First-principles data

Ta2C (P-3m1), B migration by the interstitial mechanism, in the fastest direction, within the (001) plane, under 1 bar each of B2H6 and H2, as if the solution stayed dilute and no compound formed; r²SCAN + harmonic transition-state theory (remark: not checked against measurements; one saddle of the network is mostly a move of host atoms, with an assumed prefactor; a lower path may have been missed; beyond the dilute limit, so only a formal value); log₁₀ of the permeability Φ (atoms m⁻¹ s⁻¹) at 100 °C -25.3; log₁₀ of the permeability Φ (atoms m⁻¹ s⁻¹) at 400 °C -1.6; log₁₀ of the permeability Φ (atoms m⁻¹ s⁻¹) at 800 °C 9.5
tetragonal TiAlN2 (I41/amd), interstitial He diffusion, fast axis [001], p(He) = 1 bar, dilute-limit approximation, compound formation neglected; PBEsol + harmonic transition-state theory on rescaled r²SCAN geometries and vibrations (remark: not checked against measurements); log₁₀ of the permeability Φ (atoms m⁻¹ s⁻¹) at 100 °C -57.1; log₁₀ of the permeability Φ (atoms m⁻¹ s⁻¹) at 400 °C -24.6; log₁₀ of the permeability Φ (atoms m⁻¹ s⁻¹) at 800 °C -9.5
tetragonal RuO2 (ruthenium dioxide) (P42/mnm), interstitial N diffusion, N replacing O at rest, the O atom kicked out, gas reference N2 at 1 bar, dilute, no compounds formed; PBEsol + harmonic transition-state theory on rescaled r²SCAN geometries and vibrations (remark: not checked against measurements; run without spin, though r2SCAN would give the crystal moments); log₁₀ of the permeability Φ (atoms m⁻¹ s⁻¹) at 100 °C -47.7; log₁₀ of the permeability Φ (atoms m⁻¹ s⁻¹) at 400 °C -18.2; log₁₀ of the permeability Φ (atoms m⁻¹ s⁻¹) at 800 °C -4.5
trigonal Ni2Al3 (P-3m1), interstitial Cl diffusion, parallel to the (001) plane, where diffusion is fastest, p(Cl2) = 1 bar, dilute limit, compound formation neglected; RPBE + harmonic transition-state theory on rescaled r²SCAN geometries and vibrations (remark: not checked against measurements; the lowest interstitial has a host atom off its site, which may take a high barrier to reach; in the undisturbed crystal it would dissolve less, bind to vacancies much more strongly and perhaps move faster; one hop wasn't confirmed by a DFT saddle, so a barrier may be higher; reaching this path from the most stable site may cost more); log₁₀ of the permeability Φ (atoms m⁻¹ s⁻¹) at 100 °C -23.5; log₁₀ of the permeability Φ (atoms m⁻¹ s⁻¹) at 400 °C -5.0; log₁₀ of the permeability Φ (atoms m⁻¹ s⁻¹) at 800 °C 3.6
Ta2AlC (P63/mmc), F migration by the interstitial mechanism, in the fastest direction, within the (001) plane, under 1 bar each of HF and H2, as if the solution stayed dilute and no compound formed; r²SCAN + harmonic transition-state theory (remark: not checked against measurements; one saddle of the network is mostly a move of host atoms, with an assumed prefactor); log₁₀ of the permeability Φ (atoms m⁻¹ s⁻¹) at 100 °C -8.6; log₁₀ of the permeability Φ (atoms m⁻¹ s⁻¹) at 400 °C 3.1; log₁₀ of the permeability Φ (atoms m⁻¹ s⁻¹) at 800 °C 8.7
hexagonal HfB2 (hafnium diboride) (P6/mmm), interstitial Cl diffusion, direction of maximum diffusivity [001], in Cl2 at 1 bar, extrapolated from infinite dilution, compound phases not considered; RPBE + harmonic transition-state theory on rescaled r²SCAN geometries and vibrations (remark: not checked against measurements); log₁₀ of the permeability Φ (atoms m⁻¹ s⁻¹) at 100 °C -161.1; log₁₀ of the permeability Φ (atoms m⁻¹ s⁻¹) at 400 °C -81.4; log₁₀ of the permeability Φ (atoms m⁻¹ s⁻¹) at 800 °C -44.4
hexagonal VSi2 (vanadium disilicide) (P6222), interstitial B diffusion, fastest direction: [001], at 1 bar B2H6 and 1 bar H2, dilute limit, compound formation neglected; PBEsol + harmonic transition-state theory on rescaled r²SCAN geometries and vibrations (remark: not checked against measurements; reaching this path from the most stable site may cost more); log₁₀ of the permeability Φ (atoms m⁻¹ s⁻¹) at 100 °C -19.6; log₁₀ of the permeability Φ (atoms m⁻¹ s⁻¹) at 400 °C 1.5
hexagonal NbB2 (niobium diboride) (P6/mmm), interstitial Cl diffusion, fastest direction: [001], at 1 bar HCl and 1 bar H2, dilute limit, compound formation neglected; r²SCAN + harmonic transition-state theory (remark: not checked against measurements; the real crystal is probably full of vacancies, unlike this ideal one; the small cell strains the interstitial, raising its energy; the small cell strains the saddle, raising its energy); log₁₀ of the permeability Φ (atoms m⁻¹ s⁻¹) at 100 °C -158.9; log₁₀ of the permeability Φ (atoms m⁻¹ s⁻¹) at 400 °C -80.5; log₁₀ of the permeability Φ (atoms m⁻¹ s⁻¹) at 800 °C -44.1
Os (P63/mmc), C migration by the interstitial mechanism, in the fastest direction, along [001], under 1 bar each of CH4 and H2, as if the solution stayed dilute and no compound formed; r²SCAN+rVV10 + harmonic transition-state theory on rescaled r²SCAN geometries and vibrations (remark: the same calculation in r2SCAN missed its lab check on diffusivities); log₁₀ of the permeability Φ (atoms m⁻¹ s⁻¹) at 100 °C -46.2; log₁₀ of the permeability Φ (atoms m⁻¹ s⁻¹) at 400 °C -13.3; log₁₀ of the permeability Φ (atoms m⁻¹ s⁻¹) at 800 °C 2.2
Ta (Im-3m), P migration by the interstitial mechanism, under 1 bar of P2, as if the solution stayed dilute and no compound formed; RPBE + harmonic transition-state theory on rescaled r²SCAN geometries and vibrations (remark: not checked against measurements); log₁₀ of the permeability Φ (atoms m⁻¹ s⁻¹) at 400 °C 13.3; log₁₀ of the permeability Φ (atoms m⁻¹ s⁻¹) at 800 °C 15.1
cubic CoSi (cobalt monosilicide) (P213), interstitial B diffusion, B2H6/H2 atmosphere at 1 bar per gas, treated as a dilute solid solution with no compound precipitation; RPBE + harmonic transition-state theory on rescaled r²SCAN geometries and vibrations (remark: not checked against measurements); log₁₀ of the permeability Φ (atoms m⁻¹ s⁻¹) at 100 °C -26.5; log₁₀ of the permeability Φ (atoms m⁻¹ s⁻¹) at 400 °C -2.2; log₁₀ of the permeability Φ (atoms m⁻¹ s⁻¹) at 800 °C 9.1
orthorhombic IrSi (iridium monosilicide) (Pnma), interstitial F diffusion, in its stable configuration F displaces Si and occupies its site, along [010], where diffusion is fastest, F2 pressure of 1 bar, dilute limit assumed, compound formation neglected; PBEsol + harmonic transition-state theory on rescaled r²SCAN geometries and vibrations (remark: not checked against measurements; the barrier along one axis is at rougher settings; one hop wasn't confirmed by a DFT saddle, so a barrier may be higher); log₁₀ of the permeability Φ (atoms m⁻¹ s⁻¹) at 100 °C 1.7; log₁₀ of the permeability Φ (atoms m⁻¹ s⁻¹) at 400 °C 8.6; log₁₀ of the permeability Φ (atoms m⁻¹ s⁻¹) at 800 °C 11.9
cubic Pd (palladium) (Fm-3m), interstitial F diffusion, P_F2 = 1 bar, hypothetical dilute solution with compound formation suppressed; RPBE + harmonic transition-state theory on rescaled r²SCAN geometries and vibrations (remark: not checked against measurements; run without spin, though r2SCAN would give the crystal moments); log₁₀ of the permeability Φ (atoms m⁻¹ s⁻¹) at 100 °C -2.8; log₁₀ of the permeability Φ (atoms m⁻¹ s⁻¹) at 400 °C 6.8; log₁₀ of the permeability Φ (atoms m⁻¹ s⁻¹) at 800 °C 11.3
Ta4N3 (I4/mmm), C migration by the interstitial mechanism, on the way C takes a site of N and pushes that atom out, in the fastest direction, within the (001) plane, under 1 bar each of CH4 and H2, as if the solution stayed dilute and no compound formed; PBEsol + harmonic transition-state theory on rescaled r²SCAN geometries and vibrations (remark: not checked against measurements; a lower path may have been missed; beyond the dilute limit, so only a formal value); log₁₀ of the permeability Φ (atoms m⁻¹ s⁻¹) at 100 °C -37.2; log₁₀ of the permeability Φ (atoms m⁻¹ s⁻¹) at 400 °C -8.1; log₁₀ of the permeability Φ (atoms m⁻¹ s⁻¹) at 800 °C 5.6
cubic HfN (hafnium nitride) (Fm-3m), interstitial P diffusion, P replacing N at rest, the N atom kicked out, gas reference P2 at 1 bar, dilute, no compounds formed; PBEsol + harmonic transition-state theory on rescaled r²SCAN geometries and vibrations (remark: not checked against measurements; the small cell strains the interstitial, raising its energy; the small cell strains the saddle, raising its energy); log₁₀ of the permeability Φ (atoms m⁻¹ s⁻¹) at 100 °C -93.4; log₁₀ of the permeability Φ (atoms m⁻¹ s⁻¹) at 400 °C -43.8; log₁₀ of the permeability Φ (atoms m⁻¹ s⁻¹) at 800 °C -20.7
TaN (P-62m), C migration by the interstitial mechanism, at rest C takes a site of N and pushes that atom out, in the fastest direction, along [001], under 1 bar each of CH4 and H2, as if the solution stayed dilute and no compound formed; PBEsol + harmonic transition-state theory on rescaled r²SCAN geometries and vibrations (remark: not checked against measurements; the lowest interstitial has a host atom off its site, which may take a high barrier to reach; in the undisturbed crystal it would dissolve less, bind to vacancies much more strongly and perhaps move faster; one saddle of the network is mostly a move of host atoms, with an assumed prefactor; a lower path may have been missed; reaching this path from the most stable site may cost more); log₁₀ of the permeability Φ (atoms m⁻¹ s⁻¹) at 100 °C -74.5; log₁₀ of the permeability Φ (atoms m⁻¹ s⁻¹) at 400 °C -29.2; log₁₀ of the permeability Φ (atoms m⁻¹ s⁻¹) at 800 °C -7.9
cubic Ni3Al (trinickel aluminide) (Pm-3m), interstitial N diffusion, P_N2 = 1 bar, hypothetical dilute solution with compound formation suppressed; RPBE + harmonic transition-state theory on rescaled r²SCAN geometries and vibrations (remark: not checked against measurements; run without spin, though r2SCAN would give the crystal moments); log₁₀ of the permeability Φ (atoms m⁻¹ s⁻¹) at 100 °C -11.9; log₁₀ of the permeability Φ (atoms m⁻¹ s⁻¹) at 400 °C 1.6; log₁₀ of the permeability Φ (atoms m⁻¹ s⁻¹) at 800 °C 8.0
tetragonal WSi2 (tungsten disilicide) (I4/mmm), interstitial S diffusion, parallel to the (001) plane, where diffusion is fastest, p(S2) = 1 bar, dilute limit, compound formation neglected; r²SCAN + harmonic transition-state theory (remark: not checked against measurements); log₁₀ of the permeability Φ (atoms m⁻¹ s⁻¹) at 100 °C -86.1; log₁₀ of the permeability Φ (atoms m⁻¹ s⁻¹) at 400 °C -40.0; log₁₀ of the permeability Φ (atoms m⁻¹ s⁻¹) at 800 °C -18.7
VC (Fm-3m), B migration by the interstitial mechanism, under 1 bar each of B2H6 and H2, as if the solution stayed dilute and no compound formed; r²SCAN + harmonic transition-state theory (remark: not checked against measurements; run without spin, though r2SCAN would give the crystal moments); log₁₀ of the permeability Φ (atoms m⁻¹ s⁻¹) at 100 °C -25.9; log₁₀ of the permeability Φ (atoms m⁻¹ s⁻¹) at 400 °C -2.0; log₁₀ of the permeability Φ (atoms m⁻¹ s⁻¹) at 800 °C 9.1
MoN (Pnma), P migration by the interstitial mechanism, at rest P takes a site of N and pushes that atom out, in the fastest direction, along [001], under 1 bar of P2, as if the solution stayed dilute and no compound formed; RPBE + harmonic transition-state theory on rescaled r²SCAN geometries and vibrations (remark: not checked against measurements; the defect's cell may have distorted, which slightly raises its energy; the small cell strains the interstitial, raising its energy; the small cell strains the saddle, raising its energy; one saddle of the network is mostly a move of host atoms, with an assumed prefactor; a lower path may have been missed; reaching this path from the most stable site may cost more); log₁₀ of the permeability Φ (atoms m⁻¹ s⁻¹) at 100 °C -74.8; log₁₀ of the permeability Φ (atoms m⁻¹ s⁻¹) at 400 °C -33.7; log₁₀ of the permeability Φ (atoms m⁻¹ s⁻¹) at 800 °C -14.7
orthorhombic NiSi (nickel monosilicide) (Pnma), interstitial O diffusion, fastest direction: [010], at 1 bar H2O and 1 bar H2, dilute limit, compound formation neglected; PBEsol + harmonic transition-state theory on rescaled r²SCAN geometries and vibrations (remark: not checked against measurements); log₁₀ of the permeability Φ (atoms m⁻¹ s⁻¹) at 100 °C -19.7; log₁₀ of the permeability Φ (atoms m⁻¹ s⁻¹) at 400 °C -2.0; log₁₀ of the permeability Φ (atoms m⁻¹ s⁻¹) at 800 °C 6.3
cubic V (vanadium) (Im-3m), interstitial F diffusion, HF/H2 atmosphere at 1 bar per gas, treated as a dilute solid solution with no compound precipitation; PBEsol + harmonic transition-state theory on rescaled r²SCAN geometries and vibrations (remark: not checked against measurements; run without spin, though r2SCAN would give the crystal moments); log₁₀ of the permeability Φ (atoms m⁻¹ s⁻¹) at 100 °C -1.1; log₁₀ of the permeability Φ (atoms m⁻¹ s⁻¹) at 400 °C 7.2; log₁₀ of the permeability Φ (atoms m⁻¹ s⁻¹) at 800 °C 11.1
TiSi2 (Cmcm), I migration by the interstitial mechanism, at rest I takes a site of Si and pushes that atom out, in the fastest direction, along [001], under 1 bar of I2, as if the solution stayed dilute and no compound formed; r²SCAN + harmonic transition-state theory (remark: not checked against measurements; the lowest interstitial has a host atom off its site, which may take a high barrier to reach; the small cell strains the interstitial, raising its energy; the small cell strains the saddle, raising its energy; a lower path may have been missed; reaching this path from the most stable site may cost more); log₁₀ of the permeability Φ (atoms m⁻¹ s⁻¹) at 100 °C -133.0; log₁₀ of the permeability Φ (atoms m⁻¹ s⁻¹) at 400 °C -66.2; log₁₀ of the permeability Φ (atoms m⁻¹ s⁻¹) at 800 °C -35.2